compound, space group, system, method, Θ_D (elastic) [K]
NiAs-type niobium(II) sulfide, -, started as NiAs type, DFT-LDA, 543.5
InGa3P2Sb2, Cmm2, on the lattice of InAl3P2Sb2, r²SCAN, 304.9
Bi2Sb4O8BrCl, I4/mmm, on the lattice of In2Sb4O8BrCl, GGA-PBEsol, 346.9
dicobalt arsenide, I4/mmm, -, HSE, 498.0
BaAuGa2, Cmcm, on the lattice of BaCuGa2, GGA-PBEsol, 199.0
CaCu2Al, R-3m, -, HSE, 345.2
Al6N5As, R3, -, HSE, 762.4
Pd3Cu3Ga2, Pmmm, -, r²SCAN, 339.2